Simulation summary

SmRh2Ge2 in I4/mmm; r²SCAN; total magnetic moment per atom: 1.2 μB/atom
HfGe3Si2N8 in #160; r²SCAN; lattice constant a: 5.841 angstrom; c: 14.19 angstrom
Y6RuGa2 intermetallic in #157; r²SCAN; lattice constant a: 7.823 angstrom; c: 4.358 angstrom
NiBi2 intermetallic in #205, (110)-oriented surface, 6.9 Å thin film; vdW-DF3-opt1; DOS near EF (about ±0.4 eV): 0.531 states/eV per atom
W5Al6 intermetallic in #65; EAM (force field); atomic volume: 17 A^3/atom
RbKMg2BiSb in #44; r2SCAN+rVV10 (remark: doubtful); orientationally averaged effective hole mass (harmonic average): 0.490 m_e
Ge2Si5C in #8, (010)-oriented surface, 5.5 Å thin film; r²SCAN (remark: doubtful: the cells may differ in a second way, such as a distortion that only some of them made, so their differences needn't come from the stated change); electron affinity (EA): 4.8 eV
ordered Cd0.125Zn0.875S0.875Se0.125 in #6, V_{S}[0] center (site 7 of 7), cell size N_atoms = 32; HSE06; calculated widest band gap in the vicinity of the Fermi level: 2.217 eV; calculated energy of the lowest unoccupied state relative to the highest occupied state: 2.217 eV
Cu5As2O10 in #2, V_{Cu}[0] center (site 3 of 3), cell size N_atoms = 34; LDA (remark: doubtful); net magnetic moment of the simulation cell (spin only): 0.010 μB; highest spin moment of any atom: 0.011 μB
Ba2CoZnN (barium cobalt zinc nitride) in #123; r²SCAN; lattice constant a: 5.795 angstrom; c: 3.523 angstrom
ordered Sn0.4Ge0.6 in #8; HSE06; DOS near EF (about ±0.4 eV): 0.032 states/eV per atom
CaO4Cl2, V_{Ca}[0] center in a sheet, cell size N_atoms = 28; TM; net magnetic moment of the simulation cell (spin only): 2 μB; highest spin moment of any atom: 0.079 μB
AgNi5Se8 (silver nickel selenide) in #119, Ag_{Ni}[0] center (6-fold site), cell size N_atoms = 28; r²SCAN; mean outward relaxation of the nearest neighbours around the defect: 0.193 angstrom; largest host-atom relaxation distance: 0.233 angstrom
Mg6ZnIn2 in P-62m, Cu substituting for Mg (12-fold site), 1 in 18; r²SCAN; substitutional energy: 0.5 eV
Zr3Nb2Ge3 (zirconium niobium germanide) in #193, In_{Ge} center, substituted fraction x = 1/12; r2SCAN+SOC (remark: doubtful: it includes the strain energy of another functional's geometry); substitutional energy: 1.5 eV
La2YLuO6 (lanthanum yttrium lutetium oxide) in #14, Mg_{Lu} center, substituted fraction x = 1/4; r²SCAN; substitutional energy: 5.1 eV